{"formula": "PbMg₃O₂(BO₃)₂", "sg": "P2₁/c, no. 14", "case": "spin-restricted", "xc": "r²SCAN+rVV10", "formation enthalpy [eV atom⁻¹]": -2.5}
{"formula": "Mg6SbAsN2", "sg": "Pmma", "xc": "r²SCAN+rVV10", "formation enthalpy [eV atom⁻¹]": -0.8}
{"formula": "CuMn₂AlO₆", "sg": "P1, no. 1", "xc": "r²SCAN+U", "formation enthalpy [eV atom⁻¹]": -2.0}
{"formula": "Hf₄NbC₄N", "sg": "C2/m, no. 12", "xc": "DFT (r2SCAN)", "formation enthalpy [eV atom⁻¹]": -1.2}
{"formula": "La3Co4Si4I", "sg": "I-4m2", "xc": "DFT (r2SCAN)", "formation enthalpy [eV atom⁻¹]": -0.8}
{"formula": "InSiSe₃", "sg": "P3̄1m, no. 162", "xc": "r²SCAN+rVV10", "formation enthalpy [eV atom⁻¹]": -0.6}
{"formula": "La3Sc2Ga3O12", "sg": "Ia-3d", "xc": "DFT (PBEsol)", "formation enthalpy [eV atom⁻¹]": -3.0}
{"formula": "Mg47Zn6OsN36", "sg": "P-6", "xc": "DFT (r2SCAN)", "formation enthalpy [eV atom⁻¹]": -0.8}
{"formula": "Ca15CuO16", "sg": "C2/m", "xc": "r²SCAN0", "formation enthalpy [eV atom⁻¹]": -3.0}
{"formula": "SrHg₂In", "sg": "Cmcm, no. 63", "xc": "r²SCAN+rVV10", "formation enthalpy [eV atom⁻¹]": -0.4}
{"formula": "La4N3F", "sg": "Cmmm", "xc": "DFT (r2SCAN)", "formation enthalpy [eV atom⁻¹]": -1.9}
{"formula": "Nb₃AlSi₂Sb₃", "sg": "Pmmn, no. 59", "xc": "r²SCAN+rVV10", "formation enthalpy [eV atom⁻¹]": -0.5}